DFT results

| Formula | Symmetry | System | Method | Ionization energy [eV] |
|---|---|---|---|---|
| monoclinic In$_{3}$NAsSb(010) | Cm, monoclinic | 8.2 Å slab | HSE06 | 5.3 |
| trigonal In$_{2}$Ga$_{2}$AsSb$_{3}$(11-20) | P3m1, trigonal | 8.8 Å slab | PBEsol | 4.8 |
| orthorhombic In$_{2}$AlN$_{2}$As(100) | Imm2, orthorhombic | 7.3 Å slab | SOGGA | 5.1 |
| tetragonal AlBN$_{2}$(100) | P-4m2, tetragonal | 7.0 Å slab | LDA | 5.8 |